TaV2W3 (P4/mmm), Re substituting for W (next to 8 V and 6 W), 1 in 12; PBEsol; DOS near E<sub>F</sub> (about ±0.4 eV) 0.731 states/eV per atom
fergusonite LuNbO<sub>4</sub> (C2/c, no. 15), manganese on the niobium site (Mn<sub>Nb</sub>), sublattice concentration 1/4; r2SCAN; cell spin magnetic moment 2 μ_B; maximum atom-resolved spin moment 1.617 μ_B
monoclinic In<sub>5</sub>GaAsPSb<sub>4</sub> (Cm, no. 8); SCAN; computed energy gap 0.00 eV
orthorhombic CdHg<sub>2</sub>SeTe<sub>2</sub> (100) surface (Cmc2<sub>1</sub>, no. 36), 6.7 Å thick layer; HSE06; computed minimum direct band gap 2.142 eV
orthorhombic Ca<sub>3</sub>MnN<sub>3</sub> (Cmcm, no. 63), carbon on the nitrogen site (C<sub>N</sub>) (5-fold site), sublattice concentration 1/12; r2SCAN; substitution energy 2.21 eV
AgCu5 (P4/mmm); MACE-MPA-0 (machine-learned potential) (remark: without LO-TO splitting); maximum zone-center phonon frequency (no LO-TO splitting) 225 cm^-1
trigonal Sr<sub>3</sub>Pd<sub>4</sub>Bi<sub>2</sub>Sb<sub>2</sub> (P-3m1, no. 164), lead on the bismuth site (Pb<sub>Bi</sub>), sublattice concentration 1/8; r2SCAN; substitution energy -0.09 eV
Mg4IrPdIn2 (P-6m2), neutral Ir vacancy, 32-atom cell, from the pure elements; HSE06 (remark: doubtful: it includes the strain energy of another functional's geometry); E<sub>form</sub> 1.87 eV